At the r²SCAN with hybrid band edges level, amorphous Ti0.6Be0.4O1.16N0.29 on 4H-SiC (remark: a learned potential made the glass) shows a hole barrier of 1.401 eV.
At the r²SCAN with HSE06 band edges level, Nb3Pb on amorphous Al2O3 (remark: a learned potential made the glass; doubtful) shows a hole barrier of 4.217 eV.
At the r²SCAN with HSE06 band edges level, crystalline AlV on an a-HfO2 substrate, with 4.5 interfacial O atoms per nm² (remark: a learned potential made the glass; doubtful) shows a hole barrier of 4.15 eV.
According to r²SCAN with HSE06 band edges, crystalline Ta3ZrN4 on amorphous HfO2 with 2 O/nm² between them (remark: a learned potential made the glass; doubtful) has a hole barrier of 2.918 eV.
At the r²SCAN with HSE06 band edges level, crystalline HfZrN2 on an a-Al2O3 substrate (remark: a learned potential made the glass; doubtful) shows a hole barrier of 3.549 eV.
At the r²SCAN with hybrid band edges level, the a-B0.6Lu0.4O1.5–GaN interface (remark: a learned potential made the glass) shows a hole barrier of 1.293 eV.
At the r²SCAN with hybrid band edges level, the a-Ga0.8Sr0.2O1.4–4H-SiC interface (remark: a learned potential made the glass) shows a hole barrier of 2.962 eV.
According to r²SCAN with hybrid band edges, the a-Si0.6La0.4O1.8–4H-SiC interface (remark: a learned potential made the glass) has a hole barrier of 1.972 eV.